Simulation summary

fluorite-type Al2Cu, (111) plane strained biaxially by +1%, remaining dimensions unchanged by EAM (force field) => energy relative to the unstrained cell 4.212 meV/atom, mean in-plane stress, positive in tension 4.394 GPa
CsLuC2O6 in C2/c, ε_[100] = +1%, uniaxial by DFT-PBEsol => energy relative to the unstrained cell 0.079 meV/atom, uniaxial stress, positive in tension 0.354 GPa
HfPtS4 in P2/m, -2.4% biaxial strain in the (100) plane by SevenNet-0+D3(BJ) (machine-learned potential) => energy relative to the unstrained cell 8.491 meV/atom, mean in-plane stress, positive in tension -3.011 GPa
zinc-blende InSb in F-43m, +2.4% uniaxial strain along [111], other dimensions held by rev-vdW-DF2 => energy relative to the unstrained cell 4.345 meV/atom, uniaxial stress, positive in tension 1.574 GPa